{"compound": "bare Si(001)-2×1 surface with one C atom occupying the closest equivalent top-layer position that has no bond to the site", "system": "reaction GeH4(g) → GeH3* + H* (dissociative adsorption) at the two atoms of one dimer (bare Si and bare Si), 2.36 nm² surface cell", "method": "r²SCAN+rVV10", "Ge-Si distance at the transition state (a bond that the reaction forms) [Å]": 2.99, "H-Si distance at the transition state (a bond that the reaction forms) [Å]": 1.59, "Ge-H distance at the transition state (a bond that the reaction breaks) [Å]": 1.82, "lower bound on the transition state's imaginary frequency [cm-1]": 220}
{"compound": "GaAs", "space_group": "F-43m", "system": "S on As's site at the Ga core of the perfect 60° dislocation, Burgers vector 1/2⟨110⟩, line along ⟨110⟩, glide plane (111), core structure: glide set, with a 5/7 ring and a single period, one defect per 16.0 Å of line", "method": "r2SCAN", "remark": "this method missed its lab check in Si; includes the potential of a charged line, which depends on the cell", "binding energy to the dislocation (positive if they attract, Fermi level 0.16 eV above the valence band) [eV]": 0.38, "binding energy to the dislocation (positive if they attract, Fermi level 0.72 eV above the valence band) [eV]": 0.72}
{"compound": "alpha-quartz SiO2", "space_group": "P3221", "system": "P on Si's site next to interstitial H, charge 0", "method": "r2SCAN", "remark": "such values missed their lab check", "initial-state O 1s binding-energy shift from the perfect crystal (one atom 3.3 Å from the defect's centre) [eV]": 0.02, "initial-state Si 2p binding-energy shift from the perfect crystal (one atom 3.3 Å from the defect's centre) [eV]": 0.03, "initial-state O 1s binding-energy shift from the perfect crystal (one atom 3.6 Å from the defect's centre) [eV]": 0.03, "initial-state Si 2p binding-energy shift from the perfect crystal (one atom 3.6 Å from the defect's centre) [eV]": 0.07, "initial-state Si 2p binding-energy shift from the perfect crystal (one atom 3.8 Å from the defect's centre, the lower in value of 2 sorts there) [eV]": -0.08, "initial-state Si 2p binding-energy shift from the perfect crystal (one atom 3.8 Å from the defect's centre, the higher in value of 2 sorts there) [eV]": 0.03}
{"compound": "Ti5Si3", "space_group": "P63/mcm", "system": "dissolved Ni, rich limits set by the pure elements or spontaneous vacancies, ignoring other compounds", "method": "r2SCAN", "remark": "this method missed its lab check; a lower electronic state may exist; this route is in doubt", "equilibrium activation energy of diffusion by Ti vacancies, from its most stable site (Ti-rich) [eV]": 6.74, "equilibrium activation energy of diffusion by Ti vacancies, from its most stable site (Si-rich) [eV]": 3.99}